First-principles data

MnFe5Pd2 intermetallic (I4/mmm) was studied in LAK (remark: doubtful: it includes the strain energy of another functional's geometry), where its E_form equals 0.08 eV/atom.